DFT results

Within PBEsol ΔSCF on r2SCAN geometries, a N_O-Ga_Zn pair in monoclinic InGaZnO4 (No. 10) (Ga and Zn ordered in rows, charge 0, on the O site with 2 Ga at 1.89 to 1.90 Å and 2 Zn at 1.99 to 2.34 Å, atom: O with 1 Ga at 2.00 Å and 3 In at 2.17 to 2.19 Å, 2.0 Å from the defect) (remark: such values missed their lab check) is found to have a core-level O 1s binding-energy shift (relative to the same site in the perfect crystal) of 0.05 eV and a core-level O 1s binding-energy shift (relative to the mean over O's sites in the perfect crystal) of -0.18 eV.